First-principles data

According to r²SCAN+U, CuNi9O10 (space group P-1) (remark: the magnetic order is undecided) has a net magnetization of 0.1 μB/atom.
At the DFT (r2SCAN) level, CdMg2Se2Te (space group Cmc2_1, No. 36) shows a net magnetization of 0.0 μB/atom.